PBEsol ΔSCF on r2SCAN+rVV10 geometries gives a surface Ru atom (bonded to 9 Ru, and to Br and Hf of the adsorbate; 1.2 Å below the adsorbate-free surface's top heavy atom; one of 2 alike) beside intact adsorbed HfBr4 on (2×2)-O_hcp/Ru(0001) at θ_O = 0.25 (coverage 0.99 per nm²) (remark: its lab check passed, but had no case like this; partly dissociated, with a bond stretched by over 18%; a bond of the surface opens) a Ru 3d5/2 core-level binding energy (CLBE, Fermi-level reference, aligned to one measured peak) of 279.80 eV and a ΔBE(Ru 3d5/2) vs. the substrate peak of -0.19 eV.
r2SCAN ΔSCF on r2SCAN+rVV10 geometries predicts that a surface Ru atom (bonded to 6 Al and 4 Ru, and to Sn of the adsorbate; level with the adsorbate-free surface's top heavy atom) beside reacted Sn(NMe2)4 (split into C6H18N3Sn (on Al and Ru) and C2H6N (on Al and Ru)) on bare (110) face of RuAl (coverage 1.00 per nm²) (remark: its lab check passed, but had no case like this; its calibration, in a metal, may not carry over; other products may be lower) has a Ru 3d5/2 core-level binding energy (CLBE, Fermi-level reference, aligned to one measured peak) of 278.80 eV.